First-principles data

HSE06+BSE gives strontium titanium niobium oxide (SrTiNb2O8) (space group #12) a ground-state direct-exciton binding energy of 0.957 eV, a first bright exciton energy EX of 3.850 eV and a 589 nm refractive index with excitonic contributions included of 2.094.
G0W0+BSE gives scandium aluminum nitride (ScAlN2) (space group #156) (under uniaxial strain of -1.5% in the [11-20] direction) a ground-state direct-exciton binding energy of 0.314 eV, a first bright exciton energy EX of 4.143 eV and a 589 nm refractive index with excitonic contributions included of 2.508.